{"formula": "Ni(111) with adsorbed CH3CCH", "xc": "detailed balance with unit sticking on rev-vdW-DF2", "remark": "this method missed its lab check on binding energies", "base-10 logarithm of the desorption rate constant in s⁻¹ at 200 °C": -11.2, "base-10 logarithm of the desorption rate constant in s⁻¹ at 300 °C": -6.2, "base-10 logarithm of the desorption rate constant in s⁻¹ at 400 °C": -2.8}
{"formula": "Ti2CN", "sg": "I4_1/amd, no. 141", "case": "interstitial tungsten diffusion, chemically ordered alloy", "xc": "DFT-r2SCAN", "tungsten Bader net charge in the minimum-energy state [e]": 1.53, "μ(W) in the lowest-energy state [Bohr magnetons]": 0.0, "relaxation volume in the lowest-energy state [Å^3]": 24.5, "nearest tungsten-nitrogen separation in the lowest-energy state [angstrom]": 1.96, "nearest tungsten-carbon separation in the lowest-energy state [angstrom]": 1.98, "nearest tungsten-titanium separation in the lowest-energy state [angstrom]": 2.34}
{"formula": "the gas-phase reaction Rh(C5Me5)(CO)2 + H2 → RhH(CO)2 + C5Me5H", "xc": "ωB97M-V//PBE0-D3(BJ)", "remark": "not checked against measurements; the saddle lies below the separated products; oxidative addition wasn't searched", "enthalpy of activation, ΔH‡, at T = 298 K for a single step, with separated reactants as the zero of enthalpy [kJ/mol]": 164.5, "Δ‡G (one step, 298 K, 1 bar, from separated reactants) [kJ/mol]": 198, "Δ‡G (one step, 500 K, 1 bar, from separated reactants) [kJ/mol]": 223, "Δ‡G (one step, 700 K, 1 bar, from separated reactants) [kJ/mol]": 249}
{"formula": "IGZO", "sg": "P2/m, no. 10", "case": "tin incorporated on the indium sublattice, Ga and Zn ordered in rows, charge +1, on the In site with 6 O at 2.17 to 2.23 Å, atom: O with 1 Zn at 2.02 Å, 1 Sn at 2.08 Å and 2 In at 2.20 to 2.21 Å, 2.1 Å from the defect", "xc": "DFT-r2SCAN", "O Bader charge q (ground state) [e]": -1.28, "shift in the QTAIM atomic charge of O from its value in the defect-free crystal [e]": 0.00}
{"formula": "gas-phase dissociation SiF2(OMe) → SiF2 + OCH3", "xc": "ωB97M-V//ωB97X-D3(BJ)", "remark": "not checked against measurements", "D_0 [eV]": 2.61}
{"formula": "gas-phase reaction Al(CH3)3 + Si(OOH)(OSiH3)3 → Al(OOSi(OSiH3)3)(CH3)2 + CH4", "case": "second reactant: a molecular model of a hydroperoxide; surface modeled: silica", "xc": "ωB97X-D3(BJ)", "remark": "the new group bends back onto the metal, which a surface may not allow", "length of the newly formed Al–O bond in the first product [angstrom]": 1.83, "MBO(Al–O) for the new bond in the first product": 0.77, "Hirshfeld stockholder charge on the first product's aluminum atom [e]": 0.51}
{"formula": "bixbyite indium(III) oxide", "case": "vacancy-zinc pair (v_{In}–Zn_{In}), charge -1, spin 1/2, on the In site with 6 O at a mean 2.18 Å and the In site with 6 O at a mean 2.19 Å, about C1 symmetry, nucleus: In with 6 O at 2.11 to 2.47 Å, 2.47 Å from the atom with the most spin", "xc": "PBEsol on HSE06 geometries", "C_Q(¹¹⁵In) [MHz]": 272, "atomic spin population (Voronoi partitioning) [electrons]": -0.001}
{"formula": "clean Ru(0001) surface after uptake of 1.3 Br atoms/nm²", "case": "reaction 1/2 Br2(g) → Br(surface), lateral cell area of 0.76 nm²", "xc": "r²SCAN+rVV10", "remark": "this method missed its lab check", "average ΔE of reaction over the coverage range from zero to the present coverage [eV]": -2.75}
{"formula": "Rh(111) with adsorbed HCHO", "xc": "optB88-vdW//rev-vdW-DF2", "remark": "the same calculation in rev-vdW-DF2 missed its lab check on binding energies", "adsorption Gibbs free energy ΔG_ads(T, p) at T = 200 °C and p = 10 Pa, harmonic approximation [eV]": 0.19, "adsorption Gibbs free energy ΔG_ads(T, p) at T = 300 °C and p = 10 Pa, harmonic approximation [eV]": 0.45, "adsorption Gibbs free energy ΔG_ads(T, p) at T = 400 °C and p = 10 Pa, harmonic approximation [eV]": 0.71}
{"formula": "the gas-phase reaction PH2(OiPr) → PH2(OH) + propene", "xc": "ωB97M-V//PBE0-D3(BJ)", "remark": "not checked against measurements", "enthalpy change of the reaction at 298 K [kJ/mol]": 73.3, "reaction Gibbs energy, Δ_rG, at T = 298 K and p = 1 bar [kJ/mol]": 23, "reaction Gibbs energy, Δ_rG, at T = 500 K and p = 1 bar [kJ/mol]": -12, "reaction Gibbs energy, Δ_rG, at T = 700 K and p = 1 bar [kJ/mol]": -47}
{"formula": "isolated system of one neutral beryllium atom and one neutral ruthenium atom", "case": "spin treatment: unrestricted, state: lowest found", "xc": "scalar-relativistic r²SCAN", "total spin squared ⟨S²⟩ at an interatomic distance of 0.4 Å": 0.00, "total spin squared ⟨S²⟩ at an interatomic distance of 0.45 Å": 0.00, "total spin squared ⟨S²⟩ at an interatomic distance of 0.5 Å": 0.00, "total spin squared ⟨S²⟩ at an interatomic distance of 0.6 Å": 0.00, "total spin squared ⟨S²⟩ at an interatomic distance of 0.7 Å": 0.00, "total spin squared ⟨S²⟩ at an interatomic distance of 0.8 Å": 0.00}
{"formula": "diamond cubic silicon", "sg": "Fd-3m, no. 227", "case": "titanium on a lattice site, charge -1, spin 1/2, about D2d symmetry, nucleus: Si with 4 Si at 2.35 to 2.36 Å, 7.71 Å from the atom with the most spin, mean of 4 alike", "xc": "r²SCAN on HSE06 geometries", "remark": "sensitive to the k-mesh", "atomic spin population (Voronoi partitioning) [electrons]": -0.001}
{"formula": "pristine Cu(100)", "case": "ordered monolayer of the phosphonic acid C8H19O3P (R-PO(OH)2 → RPO3* + H2, R = octyl), surface density 4.51 molecules per nm², 2 in each cell", "xc": "optB88-vdW on rev-vdW-DF2 geometries", "remark": "not checked against measurements", "per-molecule reaction energy ΔE_r (from the uncoated surface and gaseous reactant, ΔE_r < 0 favorable) [eV]": -1.98}
{"formula": "bimolecular gas-phase exchange WOF4 + AlH3 → WH(O)F3 + AlH2F", "xc": "PBE0-D3(BJ)//ωB97X-D3(BJ)", "remark": "not checked against measurements", "ΔH of reaction at 298 K [kJ/mol]": -52.1}
{"formula": "NiCl2 (10-14) surface", "case": "reaction Ni* + 2 Cl* + 2 THF(g) → Ni vacancy + NiCl2(THF)2(g) at a top Ni atom (originally bonded to 5 Cl), lateral cell area of 1.44 nm²", "xc": "ωB97M-V//r²SCAN+rVV10", "remark": "not checked against measurements", "ΔE_rxn per atom removed (overall reaction) [eV]": 1.40}
{"formula": "dried amorphous SiO2, with strained, exposed Si and 1.4 free OH per nm²", "case": "reaction GeCl4 → GeCl3* + Cl*, 1.45 nm² cell", "xc": "ωB97M-V//r²SCAN+rVV10", "remark": "r2SCAN+rVV10 missed its lab check on barriers; one patch of a glass that a learned potential made; the slab has a lower form", "activation barrier relative to the adsorbed state [eV]": 0.60, "E_TS relative to the separated reactants [eV]": -0.03}
{"formula": "MeSH adsorbed on TiN(111), with a full layer of O in the places of the next N, and H on one O in three", "case": "molecularly adsorbed at 1.08 per nm²", "xc": "r²SCAN+rVV10", "remark": "an idealized termination", "Bader charge on the adsorbate (net, positive for electron loss) [e]": 0.06, "ΔWF on adsorption [eV]": 0.02}
{"formula": "CsCl-type RhAl(110) roughened by a two-layer-high mound of about one monolayer of its own atoms", "case": "lateral cell area of 100 Å²", "xc": "PBEsol + Boltzmann transport", "remark": "the same calculation in r2SCAN missed its lab check on pure metals; a wider cell would probably scatter more", "1 − p, with p the Fuchs specularity parameter (0 for specular reflection)": 0.418, "(ρ_film − ρ_0)·t/2 for a thick film with two identical surfaces, averaged over current directions [μΩ cm nm]": 11.58, "resistivity size-effect coefficient per surface, Δρ × t, thick-film limit, transport along [001] [μΩ cm nm]": 14.02, "resistivity size-effect coefficient per surface, Δρ × t, thick-film limit, transport along [1-10] [μΩ cm nm]": 9.12}
{"formula": "a-GaZnO (Ga:Zn = 1:1)", "case": "O atom (bonded to 2 Ga and 1 Zn; 3.30 Å from the defect) at an O vacancy (charge +2; the missing O was bonded to 1 Ga and 3 Zn; nearest metals Ga at 2.5 Å, Zn at 2.6 Å, Zn at 2.7 Å, Zn at 2.8 Å and Ga at 3.6 Å)", "xc": "DFT-r2SCAN", "remark": "not checked against measurements; a learned potential made the glass; includes a lasting rearrangement of the glass; without the cell's charged background, about 0.2 eV higher per unit of positive charge; with the core hole its sign may differ", "initial-state O 1s core-level shift (CLS) from the mean O binding energy in the defect-free film [eV]": -0.39, "O 1s binding energy shift without final-state effects, relative to the same atom in the absence of the defect [eV]": -0.08}
{"formula": "CaBe2Ge2-type SrPd2Sb2", "case": "after r2SCAN structural relaxation", "xc": "LAK + Boltzmann transport with a constant mean free path", "remark": "the same calculation in r2SCAN missed its lab check; so anisotropic that a polycrystal's value can lie far from the mean", "weak-field ordinary Hall coefficient at 295 K with the magnetic field along the a axis [×10⁻¹⁰ m³/C]": 2.34, "normal Hall coefficient at 295 K in a weak magnetic field parallel to c (negative for n-type conduction) [×10⁻¹⁰ m³/C]": -2.10, "ordinary Hall coefficient R_0 in the weak-field limit at 295 K, averaged over directions (negative for electron-like carriers) [×10⁻¹⁰ m³/C]": 0.863}
{"formula": "surface decomposition of Al(CH3)Br2* to Al(CH3)Br* + Br* on the Al termination of Al3Ta(110)", "xc": "rev-vdW-DF2", "remark": "this method missed its lab check", "forward barrier E_a,fwd, referenced to the adsorbed reactant [eV]": 0.43, "apparent activation energy relative to the gas-phase reactant [eV]": -1.66}
{"formula": "*SiH2I → *SiH2 + *I over Mo(111)", "xc": "harmonic transition-state theory on rev-vdW-DF2", "remark": "this method missed its lab check on barriers; no saddle, as the path falls straight to the products; a reactant or product has no intact minimum", "log10 of the site-normalized backward rate constant in s⁻¹ at unit coverages, 300 °C": 0.8}
{"formula": "amorphous multicomponent oxide with In, Ga and Zn cations in a mole ratio of 1:2:1", "case": "O atom (bonded to 1 In and 2 Ga; 3.64 Å from the defect) at interstitial H (charge -1; as a hydroxyl; nearest metals Ga at 2.4 Å, In at 2.5 Å, Ga at 2.8 Å, Ga at 2.9 Å and In at 3.0 Å)", "xc": "DFT-r2SCAN", "remark": "such values missed their lab check; a learned potential made the glass; it may ionize in a larger cell; metals trap two of the electrons, and in HSE06 such forms are almost never as stable as charge +1; includes a lasting rearrangement of the glass", "¹⁷O quadrupolar coupling constant C_Q [MHz]": 4.86, "quadrupolar asymmetry": 0.67}
{"formula": "NH2/NH-terminated β-Si3N4(0001) (6.0 NH2 nm⁻², 6.0 NH nm⁻²)", "case": "reaction N-GaMe2* + NH3 → N-GaMe(NH2)* + CH4 (co-reactant's ligand exchange; following N-H* + GaMe3 → N-GaMe2* + CH4; the grafted Ga is bonded to one N and one NH2 of the surface), 1.50 nm² slab cell", "xc": "transition-state theory on ωB97M-V//r²SCAN+rVV10", "remark": "r2SCAN+rVV10 missed its lab check on barriers", "log10 of the number of barrier crossings per second per free site from the gas at 1 Torr, 100 °C": -12.8, "log10 of the number of barrier crossings per second per free site from the gas at 1 Torr, 200 °C": -9.2, "log10 of the number of barrier crossings per second per free site from the gas at 1 Torr, 300 °C": -6.8, "log10 of the number of barrier crossings per second per free site from the gas at 1 Torr, 400 °C": -5.1, "common logarithm of the rate constant in s⁻¹ for the adsorbed reactant to cross the barrier at 100 °C": -7.7, "common logarithm of the rate constant in s⁻¹ for the adsorbed reactant to cross the barrier at 200 °C": -3.1}
{"formula": "adsorbed Si2H6 on hydroxylated anatase-TiO2(001), 4.7 terminal OH/nm²", "case": "molecularly adsorbed at 0.78 per nm²", "xc": "RPBE-D3//r²SCAN+rVV10", "remark": "not checked against measurements; the real surface's reconstruction is left out; at best metastable, as a reacted form is lower in r2SCAN+rVV10", "energy of adsorption, negative when adsorption is favorable [eV]": -0.49}
{"formula": "third transition state in the aqueous cleavage of the B-O bond of B(OH)2-OSi(OH)3 (a cluster model of borosilicate glass) by HF with H3O⁺", "case": "3 further explicit waters, etchant at 1 mol/L, its parts already together, associative path; at this point: B-O breaks and 2 H transfers", "xc": "ωB97M-V/SMD//B3LYP-D4", "Wiberg bond index (WBI) for the B-O bond to the departing group": 0.28, "IAO charge on the central B atom [e]": 1.00, "IAO atomic charge on the departing O atom [e]": -0.84}
{"formula": "an isolated pair of neutral Mn and Hf atoms", "case": "lowest electronic state found, relative to the separate atoms", "xc": "scalar-relativistic MP2", "remark": "not checked against measurements; lacks spin-orbit coupling, which matters here; far from CCSD(T), as second order isn't enough", "interatomic potential at 1.2 Å [eV]": 35.24}
{"formula": "gaseous CF2Cl2", "case": "name: dichlorodifluoromethane", "xc": "r²SCAN-D4//ωB97X-D3(BJ)", "remark": "not checked against measurements", "adiabatic EA (large bond elongation in the anion) [eV]": 0.91, "vertical detachment energy (VDE) of the highly stretched anion [eV]": 2.96}
{"formula": "hydrogen-covered GaN(000-1)", "case": "reaction GaH(g) + H* → GaH2* (insertion in a surface bond) at a surface N atom, H coverage of 3/4 monolayer, surface supercell of 1.05 nm²", "xc": "r²SCAN+rVV10", "new Ga-N bond length in the product [angstrom]": 2.06, "new Ga-H bond length in the product [angstrom]": 1.56}
{"formula": "the reaction TiI4* + SiCl3* → TiI3* + SiCl3I* on Si-terminated TiSi(210) (axes b < c < a)", "xc": "rev-vdW-DF2", "remark": "close to its periodic image, so may depend on the cell's size; a lower path, on which other bonds change too, may exist; a much lower path may exist", "TS Ti···I distance (bond cleavage) [angstrom]": 2.99, "length of the forming I-Si bond in the transition state [angstrom]": 2.69, "ν‡ (magnitude of the imaginary frequency, fixed slab) [cm⁻¹]": 41, "net atomic Bader charges summed over the adsorbate in the transition state [e]": -0.64, "ZPVE correction to the forward barrier height [eV]": 0.00}
{"formula": "a-Al2O3/a-InGaZnO4 stack", "case": "O atom (bonded to 3 Al at 1.77 to 1.82 Å; 1.4 Å into the amorphous Al2O3 from the interface) in a stack", "xc": "DFT-HSE06", "remark": "one small model of the interface", "IAO partial charge on O in the ground state [e]": -0.91}
{"formula": "aqueous conversion of [Sn(H2O)5]²⁺ (square pyramidal, singlet) to [Sn(H2O)6]²⁺ (pentagonal pyramidal, singlet)", "case": "water gained or lost referenced to the liquid", "xc": "ωB97M-V/SMD//B3LYP-D4 with 12 explicit outer waters and a learned potential's vibrations", "remark": "not checked against measurements; unsure by about 10 kJ/mol", "standard-state Gibbs free energy change (25 °C) [kJ/mol]": 4.0}